{"compound": "TaRu3O8", "space_group": "R-3, rhombohedral", "method": "HSE06 hybrid DFT", "N(E) within ~0.4 eV of EF [states/eV per atom]": 0.373}